NbOS, sheet
functional: DFT-PBEsol
mean density of states in a window of roughly ±0.2 eV centred on E_F: 1.188 states/eV per atom

trigonal ordered Si0.5Ge0.5 (space group P-3m1)
functional: PET-MAD-S 1.6 (machine-learned potential)
lowest optical-branch frequency at the BZ center (negative for an imaginary mode): 94.39 1/cm

tetragonal Ga3PAs2 (space group I-4m2), on the lattice of In3PAs2
functional: PET-OMAD-S (machine-learned potential)
arithmetic mean of the Voigt and Reuss shear moduli: 30.35 GPa
VRH Young's modulus: 60.90 GPa
single-crystal elastic constant C11: 62.67 GPa
single-crystal elastic constant C12: -4.83 GPa
single-crystal elastic constant C13: 3.22 GPa
single-crystal elastic constant C33: 55.36 GPa

monoclinic BaLaBiH8 (space group C2)
functional: PBEsol+D3(BJ)
effective mass of electrons: 0.58 m_e

hexagonal FeNiGe (space group P63/mmc), +1.6% biaxial strain in the (11-20) plane
functional: LDA (VWN)
mean density of states in a window of roughly ±0.2 eV centred on E_F: 1.099 states/eV per atom
spin polarization near the Fermi level: -53.60 %
largest atomic spin magnetic moment: 2.212 μB

ScTeCl, sheet, on the lattice of GaTeCl
functional: DFT (r2SCAN)
remark: doubtful
average first-shell bond length around the Sc site: 2.269 angstrom

monoclinic In5Al2N7 (space group C2)
functional: DFT-PBEsol
effective mass of electrons: 0.08 m_e

hexagonal TiMoSe4 (space group P-6m2), at 6 GPa
functional: LDA+SOC
calculated band gap: 0.00 eV

ordered Sn0.5Ge0.5STe0.25Se0.75, sheet, -1.6% biaxial strain in its plane
functional: DFT-PBEsol
elastic strain energy: 6.431 meV/atom
mean in-plane 2D stress (positive = tensile): -1.653 N/m

SrHfO3 (space group P63/mmc)
functional: RPBE
effective mass of electrons: 0.59 m_e

tetragonal ordered Cd0.5Hg0.5S (space group P-4m2), -2.25% biaxial strain in the (001) plane
functional: DFT-PBEsol
volume: 24.8 Å^3/atom

tetragonal Ba2ZrPbO6 (space group P4/mmm)
functional: DFT-PBE
volume: 16.0 Å^3/atom